{"compound": "the reaction HCOOH* → HCOO* + H* on Mo(110) precovered with 2.7 N(CH3)2 per nm²", "system": "1.12 nm² cell", "method": "r²SCAN+rVV10//rev-vdW-DF2", "remark": "the same calculation in rev-vdW-DF2 missed its lab check on clean surfaces' barriers; any barrier to entering the layer is left out", "energy of the activated complex relative to the reactant in the gas phase [eV]": -1.46}
{"compound": "CH₃CH(CH₃)OH(ads) → CH₃CH(CH₃)O(ads) + H(ads) on acetylacetonate-covered Ru(0001) (2.5 ligands/nm²)", "system": "1.59 nm² cell, acac: acetylacetonate", "method": "r²SCAN+rVV10//rev-vdW-DF2", "remark": "the same calculation in rev-vdW-DF2 missed its lab check on clean surfaces' barriers; the barrier may be too high, as the path starts above the reactants' lowest state; any barrier to entering the layer is left out", "energy of the activated complex relative to the reactant in the gas phase [eV]": -0.08}
{"compound": "the reaction HCHO* → HCO* + H* on Rh(111) precovered with 1.3 hfac per nm²", "system": "1.57 nm² cell, hfac: hexafluoroacetylacetonate", "method": "optB88-vdW//rev-vdW-DF2", "remark": "the same calculation in rev-vdW-DF2 missed its lab check on clean surfaces' barriers; any barrier to entering the layer is left out", "energy of the activated complex relative to the reactant in the gas phase [eV]": -0.99}